r2SCAN meta-GGA run on tetragonal Ta₂CoRu₅ (space group I4/mmm), at 3 GPa finished: density of states within about 0.2 eV of the Fermi level = 1.031 states/eV per atom
HISS run on trigonal LiIrS₂ (space group P3̄m1) finished: bulk modulus = 86 GPa
r2SCAN meta-GGA run on AlVW (space group P3m1) finished: phonon-limited resistivity at 300 K = 14 μΩ cm
DFT (PBEsol) run on InTaSe4 (space group P2/c) finished: lattice constant a = 5.846 Å, lattice constant b = 7.639 Å, lattice constant c = 6.484 Å, density = 7.028 g/cm³, mean distance to the nearest neighbour = 2.560 Å, β of the conventional cell = 93.54 °
Stillinger-Weber (force field) run on rhombohedral Cd₇S₃SeTe₃ (space group R3m) finished: elastic constant C44 = 25.57 GPa, Poisson's ratio (Hill average) = 0.272, longitudinal speed of sound in a polycrystal = 3.913 km/s, transverse speed of sound in a polycrystal = 2.190 km/s, elastic Debye temperature = 236.5 K
DFT (PBEsol) run on tetragonal Ti₂CuSn (space group P4/mmm) finished: lowest optical phonon at the zone centre (negative if imaginary) = 132.2 cm⁻¹
LAK run on trigonal ReMoSSe₃ (space group P3m1) (remark: doubtful: it includes the strain energy of another functional's geometry) finished: formation energy = -0.4 eV/atom
optB88-vdW run on monoclinic HgSb₂Se₂Cl₂ (space group C2/m), +1.6% biaxial strain in the (001) plane finished: energy relative to the unstrained cell = 1.911 meV/atom, mean in-plane stress, positive in tension = 0.671 GPa
HISS run on orthorhombic ZrNb₂Pd₃Zn₆ (space group Imm2) finished: volume = 15 Å³/atom
CAM-B3LYP run on triclinic CdHg₅S₂Se₄ (space group P1), -0.5% biaxial strain in the (001) plane finished: calculated band gap = 2.5 eV
HSE06 hybrid DFT run on rhombohedral W₂N (space group R3̄m), at 8 GPa finished: lowest optical phonon at the zone centre (negative if imaginary) = 101.5 cm⁻¹
r2SCAN meta-GGA run on rhombohedral WMoO₆ (space group R3m), at 8 GPa (remark: without LO-TO splitting) finished: highest zone-center phonon frequency = 1112 cm-1
HSE06 hybrid DFT run on hexagonal ZrAuAl (space group P6₃/mmc) finished: lowest optical phonon at the zone centre (negative if imaginary) = -126.3 cm⁻¹
MS0 run on tetragonal RbNaS (space group P4/nmm) finished: calculated band gap = 3.3 eV
HSE06 hybrid DFT run on cubic Ba₄O₃F (space group Pm3̄m) (remark: doubtful: it includes the strain energy of another functional's geometry) finished: formation energy = -2.6 eV/atom
DFT (PBEsol) run on monoclinic Ca₄Cu₃AuGa₂ (space group Cm), -1% biaxial strain in the (001) plane finished: lowest optical phonon at the zone centre (negative if imaginary) = 63.59 cm⁻¹